First-principles data

When the reaction 3 Al(CH3CH(CH2)CH3)3(g) + Ni(CH2CHCH2)2(g) → NiAl(s) + 2 Al(CH3CH(CH2)CH3)2(CH2CHCH2)(g) + 5 CH3C(CH2)CH3(g) + 5/2 H2(g) is calculated with ωB97M-V with measured sublimation enthalpies and rev-vdW-DF2's formation energy of the solid (remark: this method missed its lab check), the reaction enthalpy at 298 K is 0.70 eV.